Computed values

r²SCAN+rVV10 shifted to the HSE06 gap gives triclinic C14H14F6N2O6S2 in P-1 a refractive index at 589 nm (at 17° from b) of 1.51, a refractive index at 589 nm (at 38° from c) of 1.74 and a refractive index at 589 nm (at 51° from a) of 1.79.